Computed values

4H-SiC(0001), with one H on each top Si atom, after adsorbing 3.1 HCl per nm², in-plane supercell area: 0.98 nm2; r²SCAN+rVV10 (remark: a rebuilt layer, which a real surface needn't reach; from a provisional projection; on the hexagonally stacked one of this polytype's two terraces); mean ICOHP of the intact back bonds to C before the modification (lifted surface Si bonded to 1 Cl and 1 H of the added atoms) -7.02 eV; mean ICOHP of the intact back bonds to C after the modification (lifted surface Si bonded to 1 Cl and 1 H of the added atoms) -6.47 eV
H/diamond(100), coverage 11.9 H nm⁻², adsorbed on the clean 2×1 reconstruction with symmetric dimers, in-plane supercell area: 1.01 nm2; r²SCAN+rVV10 (remark: from a provisional projection; r2SCAN+rVV10's magnetism here may be an artefact); mean ICOHP of the intact C–C back bonds before modification, for surface C bonded to 1 H of the added atoms -12.84 eV; mean ICOHP of the intact C–C back bonds after modification, for surface C bonded to 1 added H -10.12 eV